First-principles data

Formula  Case  Functional  Remark  a_iso(¹¹B) [MHz]  ¹¹B anisotropic hyperfine constant b (A∥ = a + 2b) [MHz]
c-BN  titanium incorporated on the boron sublattice, charge -1, spin 1, about Td symmetry, nucleus: B with 4 N at 1.53 to 1.57 Å, 5.13 Å from the atom with the most spin, mean of 12 alike  HSE06  in a test radical the isotropic part was over 25% off the all-electron value  0.25  0.15